We ran PET-OMat-S (machine-learned potential) on TiSc4N4 [I4/m] and found that its average volume per atom is 12.5 Å3/atom.
When MoTi2Sb [P4/mmm] is calculated with GGA-PBEsol, the average volume per atom is 16.8 Å3/atom.